Calculated properties

Boltzmann equation in r2SCAN, with Te's mass set to 209 predicts that rocksalt barium telluride [Fm3̄m, #225] (temperature: 300, grain: 50, mass of: Te, mass: 209.0) has a κ_l,avg (300 K, BTE, r2SCAN, mass of one element modified) of 6.16 W/(m K), a lattice thermal conductivity along the most conductive direction at room temperature (BTE, r2SCAN, atomic mass of one element changed) of 6.16 W/(m K), a r2SCAN BTE phonon thermal conductivity κ_ph in the direction of poorest heat conduction at room temperature, with one element assigned a different mass of 6.16 W/(m K), a ratio of κ_ph along the most conductive direction to that along the least conductive at room temperature with one element assigned a different mass (Boltzmann transport, r²SCAN meta-GGA) of 1.00, an orientationally averaged lattice thermal conductivity κ_l at room temperature with monoisotopic elements and mass substitution on one species (Peierls–Boltzmann equation, r2SCAN) of 6.42 W/(m K) and a mean phonon Γ/ω at room temperature (r2SCAN BTE, atomic mass of one species altered) of 1.01 %.
Boltzmann equation in r2SCAN, with Te's mass set to 31 gives stannite-type Cu₂ZnSiTe₄ (temperature: 300, grain: 20, mass of: Te, mass: 31.0) a κ_l,avg (300 K, BTE, r2SCAN, mass of one element modified) of 10.13 W/(m K), a lattice thermal conductivity along the most conductive direction at room temperature (BTE, r2SCAN, atomic mass of one element changed) of 10.78 W/(m K), a r2SCAN BTE phonon thermal conductivity κ_ph in the direction of poorest heat conduction at room temperature, with one element assigned a different mass of 8.81 W/(m K), a ratio of κ_ph along the most conductive direction to that along the least conductive at room temperature with one element assigned a different mass (Boltzmann transport, r²SCAN meta-GGA) of 1.22, an orientationally averaged lattice thermal conductivity κ_l at room temperature with monoisotopic elements and mass substitution on one species (Peierls–Boltzmann equation, r2SCAN) of 10.41 W/(m K) and a mean phonon Γ/ω at room temperature (r2SCAN BTE, atomic mass of one species altered) of 1.95 %.
Boltzmann equation in r2SCAN, with Ge's mass set to 28 predicts that orthorhombic CZGS (temperature: 300, mass of: Ge, mass: 28.0) has a κ_l,avg (300 K, BTE, r2SCAN, mass of one element modified) of 8.11 W/(m K), a lattice thermal conductivity along the most conductive direction at room temperature (BTE, r2SCAN, atomic mass of one element changed) of 8.87 W/(m K), a r2SCAN BTE phonon thermal conductivity κ_ph in the direction of poorest heat conduction at room temperature, with one element assigned a different mass of 7.21 W/(m K), a ratio of κ_ph along the most conductive direction to that along the least conductive at room temperature with one element assigned a different mass (Boltzmann transport, r²SCAN meta-GGA) of 1.23, an orientationally averaged lattice thermal conductivity κ_l at room temperature with monoisotopic elements and mass substitution on one species (Peierls–Boltzmann equation, r2SCAN) of 8.19 W/(m K) and a mean phonon Γ/ω at room temperature (r2SCAN BTE, atomic mass of one species altered) of 2.59 %.
Boltzmann equation in r2SCAN, with S's mass set to 79 predicts that MgBe2S3 [Cc] (temperature: 300, mass of: S, mass: 79.0) has a κ_l,avg (300 K, BTE, r2SCAN, mass of one element modified) of 23.39 W/(m K), a lattice thermal conductivity along the most conductive direction at room temperature (BTE, r2SCAN, atomic mass of one element changed) of 23.93 W/(m K), a r2SCAN BTE phonon thermal conductivity κ_ph in the direction of poorest heat conduction at room temperature, with one element assigned a different mass of 22.82 W/(m K), a ratio of κ_ph along the most conductive direction to that along the least conductive at room temperature with one element assigned a different mass (Boltzmann transport, r²SCAN meta-GGA) of 1.05, an orientationally averaged lattice thermal conductivity κ_l at room temperature with monoisotopic elements and mass substitution on one species (Peierls–Boltzmann equation, r2SCAN) of 24.41 W/(m K) and a mean phonon Γ/ω at room temperature (r2SCAN BTE, atomic mass of one species altered) of 0.64 %.
Boltzmann equation in r2SCAN+rVV10, with Mg's mass set to 65.4 gives monoclinic Mg₂Cd₂TeSe₃ [C2, #5] (temperature: 300, mass of: Mg, mass: 65.4) a κ_l,avg (300 K, BTE, r2SCAN, mass of one element modified) of 4.45 W/(m K), a lattice thermal conductivity along the most conductive direction at room temperature (BTE, r2SCAN, atomic mass of one element changed) of 4.70 W/(m K), a r2SCAN BTE phonon thermal conductivity κ_ph in the direction of poorest heat conduction at room temperature, with one element assigned a different mass of 4.31 W/(m K), a ratio of κ_ph along the most conductive direction to that along the least conductive at room temperature with one element assigned a different mass (Boltzmann transport, r²SCAN meta-GGA) of 1.09, an orientationally averaged lattice thermal conductivity κ_l at room temperature with monoisotopic elements and mass substitution on one species (Peierls–Boltzmann equation, r2SCAN) of 4.52 W/(m K) and a mean phonon Γ/ω at room temperature (r2SCAN BTE, atomic mass of one species altered) of 1.69 %.
Boltzmann equation in r2SCAN, with Sr's mass set to 24.3 predicts that tetragonal SrZn₂BeO₄ [I4̄2m, #121] (temperature: 300, grain: 20, mass of: Sr, mass: 24.3) has a κ_l,avg (300 K, BTE, r2SCAN, mass of one element modified) of 7.91 W/(m K), a lattice thermal conductivity along the most conductive direction at room temperature (BTE, r2SCAN, atomic mass of one element changed) of 8.93 W/(m K), a r2SCAN BTE phonon thermal conductivity κ_ph in the direction of poorest heat conduction at room temperature, with one element assigned a different mass of 5.88 W/(m K), a ratio of κ_ph along the most conductive direction to that along the least conductive at room temperature with one element assigned a different mass (Boltzmann transport, r²SCAN meta-GGA) of 1.52, an orientationally averaged lattice thermal conductivity κ_l at room temperature with monoisotopic elements and mass substitution on one species (Peierls–Boltzmann equation, r2SCAN) of 8.06 W/(m K) and a mean phonon Γ/ω at room temperature (r2SCAN BTE, atomic mass of one species altered) of 2.06 %.
Boltzmann equation in r2SCAN, with S's mass set to 127.6 predicts that orthorhombic Cu₂ZnGeTe₂S₂ [Pmn2₁, #31] (temperature: 300, mass of: S, mass: 127.6) has a κ_l,avg (300 K, BTE, r2SCAN, mass of one element modified) of 5.24 W/(m K), a lattice thermal conductivity along the most conductive direction at room temperature (BTE, r2SCAN, atomic mass of one element changed) of 6.07 W/(m K), a r2SCAN BTE phonon thermal conductivity κ_ph in the direction of poorest heat conduction at room temperature, with one element assigned a different mass of 4.04 W/(m K), a ratio of κ_ph along the most conductive direction to that along the least conductive at room temperature with one element assigned a different mass (Boltzmann transport, r²SCAN meta-GGA) of 1.50, an orientationally averaged lattice thermal conductivity κ_l at room temperature with monoisotopic elements and mass substitution on one species (Peierls–Boltzmann equation, r2SCAN) of 5.31 W/(m K) and a mean phonon Γ/ω at room temperature (r2SCAN BTE, atomic mass of one species altered) of 1.69 %.
Boltzmann equation in r2SCAN+rVV10, with Be's mass set to 43.5 predicts that chalcopyrite BeSiAs2 [I-42d] (temperature: 300, mass of: Be, mass: 43.5) has a κ_l,avg (300 K, BTE, r2SCAN, mass of one element modified) of 63.60 W/(m K), a lattice thermal conductivity along the most conductive direction at room temperature (BTE, r2SCAN, atomic mass of one element changed) of 65.53 W/(m K), a r2SCAN BTE phonon thermal conductivity κ_ph in the direction of poorest heat conduction at room temperature, with one element assigned a different mass of 59.74 W/(m K), a ratio of κ_ph along the most conductive direction to that along the least conductive at room temperature with one element assigned a different mass (Boltzmann transport, r²SCAN meta-GGA) of 1.10, an orientationally averaged lattice thermal conductivity κ_l at room temperature with monoisotopic elements and mass substitution on one species (Peierls–Boltzmann equation, r2SCAN) of 63.81 W/(m K) and a mean phonon Γ/ω at room temperature (r2SCAN BTE, atomic mass of one species altered) of 0.29 %.